Computed values

[LAK on r2SCAN geometries] amorphous indium-zinc oxide (1:1 In:Zn), O atom (bonded to 4 In; 3.48 Å from the defect) at interstitial H (charge -1; as H on metal; nearest metals Zn at 1.7 Å, In at 1.8 Å, In at 3.1 Å, Zn at 3.1 Å and In at 3.3 Å) (remark: such values missed their lab check; a learned potential made the glass; usually not the lowest form at this charge; includes a lasting rearrangement of the glass): ¹⁷O NMR quadrupolar coupling parameter C_Q = -0.93 MHz
[scalar-relativistic r2SCAN] isolated Cl⁰–V⁰ atom pair, lowest electronic state found, spin-unrestricted: ⟨S**2⟩ at r = 0.5 Å = 2.01, ⟨S**2⟩ at r = 0.6 Å = 2.01, ⟨S**2⟩ at r = 0.7 Å = 2.01, ⟨S**2⟩ at r = 0.8 Å = 6.00, ⟨S**2⟩ at r = 0.9 Å = 6.01, ⟨S**2⟩ at r = 1 Å = 6.01
[r2SCAN] α-Al2O3 [R-3c], C on Al's site next to C on Al's site, charge +2, Ci symmetry, local vibrational mode: the 3rd highest of 6, shared by the defect's C and C (remark: its lab check passed, but had no case like this): harmonic wavenumber ν̃ = 1328 1/cm, ω_harm (both defect ¹²C → ¹³C) = 1289 1/cm
[HSE06 ΔSCF on r2SCAN geometries] wurtzite aluminium nitride [P6_3mc], C-for-Al substitution (CAl), charge +1, atom: C with 4 N at 1.57 to 1.59 Å, part of the defect (remark: such values missed their lab check): C 1s XPS chemical shift vs. C on the N site (q = -1) = 9.56 eV
[r2SCAN+rVV10] surface-fluorinated β-Ga2O3(010), 11.6 F nm⁻², ligand transfer F* + Ga(CH3)3 → CH3* + GaF(CH3)2, which hands CH3 to a top Ga atom (originally bonded to 3 F and 2 O), 1.37 nm² cell (remark: this method missed its lab check on barriers; no saddle was found; the barrier from the intact adsorbed state is unknown; the surface is metastable, as it has a lower form): Ea from the initial state of the path = 0.00 eV
[r2SCAN-D4//ωB97X-D3(BJ)] gas-phase reaction Hf(CH3O)(MeCp)2(CH3) + B(OH)(OSiH3)2 → Hf(OB(OSiH3)2)(CH3O)(MeCp)(CH3) + MeCpH, second reactant: a molecular model of boron's hydroxyl; surface modeled: silica; MeCpH: 1-methylcyclopentadiene (remark: not checked against measurements; part of the path wasn't followed, so the barrier may be higher): 298 K activation enthalpy for the singlet channel measured from the separated-reactant asymptote = 45.2 kJ mol⁻¹
[PBEsol + non-self-consistent spin-orbit coupling] Pt (platinum) [Fm-3m], freestanding 0.68 nm thick membrane with (111) surface orientation, made, 3 atomic layers, 300 K, current along [1-21] (remark: not checked against measurements): width-normalized ballistic conductance = 13.7 G₀/nm, ballistic conductance per unit cross-sectional area = 1.56 ×10¹⁵ S/m², (G_bal/A)/(G_bal/A)_bulk = 0.882, ratio of electrical conductivity to that of the bulk for a common constant relaxation time = 0.879
[r2SCAN] amorphous In-Ga oxide (In:Ga = 3:1), In atom (bonded to 5 O; 3.13 Å from the defect) at interstitial H (charge -1; as a hydroxyl; nearest metals In at 2.6 Å, In at 2.7 Å, In at 2.8 Å, In at 2.9 Å and In at 3.1 Å) (remark: such values missed their lab check, which had only other elements; a learned potential made the glass; it may ionize in a larger cell; metals trap two of the electrons, and in HSE06 such forms are almost never as stable as charge +1): indium-115 quadrupolar coupling C_Q = 74 MHz, quadrupolar asymmetry parameter ηQ = 0.80
[r2SCAN ΔSCF on r2SCAN+rVV10 geometries] clean Ru(0001) surface, surface Ru atom (bonded to H and 9 Ru; level with the adsorbate-free surface's top heavy atom; one of 2 alike) beside reacted SiH2(NHtBu)2 (split into C8H21N2Si (on Ru) and H (on Ru)), coverage 0.63 per nm² (remark: its lab check passed, but had no case like this; other products may be lower): Ru 3d5/2 core-level binding energy (CLBE, Fermi-level reference, aligned to one measured peak) = 279.67 eV, Ru 3d5/2 chemical shift referenced to the substrate's own Ru 3d5/2 line = -0.33 eV, ΔBE_initial(Ru 3d5/2) vs. substrate peak = -0.25 eV, screening component of the substrate-referenced ruthenium 3d5/2 binding-energy shift = -0.08 eV
[DD-PBE0 on r2SCAN+rVV10 geometries] perovskite-type KTaO3, (001) film at 0% biaxial strain, space group Pm-3m (remark: not checked against measurements): theoretical band gap = 3.76 eV
[r2SCAN] low-density a-InGaZnO4 model with ρ = 4.75 g·cm⁻³, In atom (neighbours O at 2.05, 2.13, 2.13, 2.15 and 2.20 Å; nearest metal Zn at 2.92 Å; 4.19 Å from the defect) at an O vacancy (charge +1; the missing O was bonded to 2 In, 1 Ga and 1 Zn; nearest metals Ga at 2.1 Å, In at 2.1 Å, Zn at 2.6 Å, In at 2.6 Å and Zn at 3.5 Å) (remark: a learned potential made the glass; this form is never the stable one in HSE06): local s spin magnetization inside the PAW sphere = 0.003 electrons, np↑ − np↓ within the atomic PAW sphere = 0.000 electrons, d contribution to the atomic spin moment inside the PAW sphere = 0.000 electrons
[rev-vdW-DF2] the reaction N(CH3)2* → CH3NCH2* + H* on Al-terminated γ-TiAl(110): dTS(C-H), breaking bond = 1.54 angstrom, TS imaginary mode frequency with a frozen slab (absolute value) = 1159 1/cm, net adsorbate charge at the transition state from Bader analysis = -1.57 e, change in forward activation energy on including zero-point energy = -0.20 eV